formula & symmetry & case & functional & remark & result \\
\hline
non-crystalline In2O3 & - & O atom (neighbours In at 2.14 Å (which has 5 O), In at 2.14 Å (5 O), In at 2.22 Å (5 O); 2.38 Å from the defect) at an O vacancy (charge +1; the missing O was bonded to 4 In; nearest metals In at 1.9 Å, In at 2.2 Å, In at 2.2 Å, In at 2.7 Å and In at 4.0 Å) & LAK on r2SCAN geometries & a learned potential made the glass; it may ionize in a larger cell; this form is never the stable one in HSE06 & atomic s spin population ρ_s in the PAW sphere 0.003 electrons; p-projected spin density integrated over the atomic PAW sphere 0.045 electrons \\
the gas-phase dissociative electron attachment e⁻ + Si(vinyl)4 → Si(vinyl)3 + C2H3⁻ & - & - & ωB97M-V//ωB97X-D3(BJ) & not checked against measurements & 0 K thermochemical limit for the reaction 3.46 eV \\
Zr(NMe2)4 adsorbed on α-quartz SiO2(0001) with 9.7 geminal silanols per nm² & - & coverage 0.70 per nm², reacted: ZrC8H25N4 (with H from the surface, on O) & HSE06-D3//r2SCAN+rVV10 & the same calculation in r2SCAN+rVV10 missed its lab check; other products may be lower & reactive adsorption energy from the gas (negative if exothermic) -2.05 eV \\
β-Si3N4(0001) with 6.0 OH and 6.0 NH per nm², carrying the product of O-H* + MoCl5 → O-MoCl4* + HCl & - & reaction MoCl4* + H2 → MoHCl3* + HCl, 1.50 nm² cell, gas at 10 Pa & transition-state theory on optB88-vdW//r2SCAN+rVV10 & not checked against measurements; the precursor's own reaction is doubtful; the slab has a lower form & Arrhenius activation energy E_a with the adsorbed state as initial state, T = 250 °C 1.04 eV; log10(k/s⁻¹) from the adsorbed state at 250 °C -1.5; log10(k_−1/s⁻¹) for the reverse step at 250 °C 8.6; E_a for desorption of the gaseous product (Arrhenius, 250 °C) 0.30 eV; log10 of the first-order rate constant for desorption of the gaseous product in s⁻¹ at 250 °C 12.0; log10 of the reactive sticking probability at 250 °C -13.6 \\
amorphous In-Ga-Zn-O (In:Ga:Zn = 1:3:2) & - & O atom (neighbours Ga at 1.88 Å (which has 4 O), Ga at 1.93 Å (5 O), Zn at 1.93 Å (4 O)), non-defective cell, melt-quench realization 1, spectrum broadened by 1 eV, photon energies calibrated using the experimental ZnO peak & r2SCAN with a full core hole & such values missed their lab check; a learned potential made the glass & photon energy at which the O K-edge absorption cross section first reaches 0.25 Mb 532.75 eV; O K-edge absorption centroid position in the 528–548 eV window 538.69 eV; O K-edge absorption peak energy (single peak) 534.5 eV \\
Cu1 Ni1 Sb2 & P-3m1, #164 & - & r²SCAN & not checked against measurements & Ni s-state weight in the summed PDOS at E_F 1 %; PDOS_Ni-p(E_F)/ΣPDOS(E_F) 2 %; Ni-d fraction of the projected DOS at the Fermi energy 24 %; Cu s-state weight in the summed PDOS at E_F 4 %; PDOS_Cu-p(E_F)/ΣPDOS(E_F) 2 %; Cu-d fraction of the projected DOS at the Fermi energy 9 % \\
a-InGaZnO4 at a low density of 5.53 g/cm³ & - & O atom (bonded to 3 Ga; 2.60 Å from the defect) at interstitial H (charge -1; as a hydroxyl; nearest metals Zn at 2.5 Å, Ga at 2.6 Å, In at 2.7 Å, Zn at 2.8 Å and Ga at 3.0 Å) & LAK on r2SCAN geometries & such values missed their lab check; a learned potential made the glass; the structure isn't a minimum in HSE06; metals trap two of the electrons, and in HSE06 such forms are almost never as stable as charge +1; includes a lasting rearrangement of the glass & ¹⁷O QCC (C_Q) 4.24 MHz \\
the gas-phase ion-pair formation e⁻ + TiCl3(OtBu) → TiCl2(OtBu)⁺ + Cl⁻ + e⁻ & - & - & PBE0-D3(BJ)//ωB97X-D3(BJ) & not checked against measurements & 0 K thermochemical limit for the reaction 8.33 eV \\
clean TiN(100) versus amorphous HfO2 with a surface OH density of 6.7 per nm² & - & initial uptake of tetrakis(dimethylamido)hafnium after the inhibitor butanethiol (100 Pa; a layer with a one-molecule gap in each cell wherever it stays), p_precursor = 10 Pa & transition-state theory on optB88-vdW//r2SCAN+rVV10 (no better than guessing on published processes) & r2SCAN+rVV10 missed its lab check on sticking probabilities; first steps on ideal surfaces, not a film's selectivity; one patch of a glass that a learned potential made; this approach missed its lab check on selectivity; uptake on HfO2 is rough; uptake on TiN(100) may be too low & log₁₀ of the uptake-rate ratio of TiN(100) to HfO2 at 150 °C -42.0; log₁₀ of the uptake-rate ratio of TiN(100) to HfO2 at 250 °C -36.1; log₁₀ of the uptake-rate ratio of TiN(100) to HfO2 at 350 °C -31.7 \\
N on O's site in a stack of amorphous SiO2 between Ru(0001) electrodes with 1.1 more O per nm² & - & 1.2 Å from the electrode's outer plane at interface 1, at a site bonded to 1 Ru + 1 Si, 10.5×10¹³ per cm² & PBEsol & one site in one model; the defect moves or rebonds away from this site; only its sign was checked against measurements & electron barrier shift (positive for an increase in effective work function) -0.20 eV \\
clean (0001) surface of ruthenium & - & surface Ru atom (bonded to 9 Ru, and to Mo of the adsorbate; level with the adsorbate-free surface's top heavy atom) beside the adsorbed product of the step MoO2Cl2 → MoO2Cl* + Cl*, adsorbate coverage of 0.99 per nm² & RPBE ΔSCF on r2SCAN+rVV10 geometries & its lab check passed, but had no case like this; the product may have lower forms & binding energy of the Ru 3d5/2 photoemission line (zero at the Fermi level, calibrated using one measured line) 279.73 eV; Ru 3d5/2 binding energy shift relative to the substrate peak -0.26 eV \\
gaseous FeBr & - & name: iron monobromide & ωB97M-V without VV10//ωB97X-D3(BJ) & not checked against measurements; a ground state's spin is unsure & α_iso (static, electronic) 9.69 Å^3 \\
gas-phase reaction NiI2 + NH3 → NiI(NH2) + HI & - & - & transition-state theory on ωB97M(2)//PBE0-D3(BJ) & not checked against measurements; the saddle lies below the separated products; the barrier from the reactants' complex may be much higher & log10(k′/s⁻¹), with k′ the pseudo-first-order rate constant at 100 Pa co-reactant and 200 °C -5.3; log10(k′/s⁻¹), with k′ the pseudo-first-order rate constant at 100 Pa co-reactant and 300 °C -3.5; log10(k′/s⁻¹), with k′ the pseudo-first-order rate constant at 100 Pa co-reactant and 400 °C -2.3 \\
CH2CHCH2_ad → CH2CHCH_ad + H_ad on PtSi (011) (Si-terminated, axes b < a < c) & - & - & harmonic transition-state theory on rev-vdW-DF2 & this method missed its lab check on barriers & log10 of the forward rate constant in s⁻¹ at 200 °C 3.0; log10 of the forward rate constant in s⁻¹ at 300 °C 4.8; log10 of the forward rate constant in s⁻¹ at 400 °C 6.1; log10(k_rev/s⁻¹) at 300 °C, per site at unit coverages 0.5 \\
atomic Cl adsorbed on amorphous Al2O3 with 7.2 F per nm² & - & coverage 0.90 per nm² & RPBE-D3//r2SCAN+rVV10 & not checked against measurements; one small patch, and a learned potential made the glass; the surface is metastable, as it has a lower form; a bond of the surface opens & E_ad (negative values indicate attraction to the surface) -0.92 eV; adsorption energy referenced to half a gas-phase Cl2 molecule 0.37 eV \\
a free-standing (112) film of 8 cation layers cut from tetragonal (P42/nmc) HfO2 & - & indexed on a 3.6 × 3.6 × 5.2 Å cell, with 3 HCl taken up on each face per 36 Å² cell & r2SCAN on r2SCAN+rVV10 geometries & not checked against measurements & bulk energy of the parent phase with respect to monoclinic P21/c bulk 147.5 meV per cation \\